According to r2SCAN, copper substituted for nickel at the (101) twin boundary in MnP-structured NiSi (boundary loaded with 0.99 solute atoms per nm²) (remark: not checked against measurements; a lower structure may exist) has a lowest segregation energy relative to the same kind of site in bulk NiSi (negative if bound) of -0.51 eV.